Task: estimate the r2SCAN+rVV10 result for half-Heusler BiMgLi.
Answer: shear modulus 26 GPa and Young's modulus 62 GPa

Task: estimate the r²SCAN result for SrCd2As2 [P-3m1].
Answer: shear modulus 32 GPa and Young's modulus 79 GPa